Computed values

One impact of a neutral 4 eV Xe atom on bare Pt(111) (incident at 45° from the normal, on a line that passes 0.97 Å from Pt at the top and 1.34 Å from Pt at the top, slab at 0 K) was studied in r2SCAN molecular dynamics (remark: not checked against measurements; one trajectory, not a mean), where its no. of slab bonds still broken at the end equals 0.00.